First-principles data

## N vacancy in a stack of monoclinic HfO₂(001) sandwiched between TiN(111) electrodes, at a depth of 3.5 Å into the electrode from interface 1, bonded to 6 Ti, 6.3×10¹³ cm⁻²
DFT (r2SCAN) results
remark: one site in one model
smallest Ti-Ti separation across the vacancy: 3.03 Å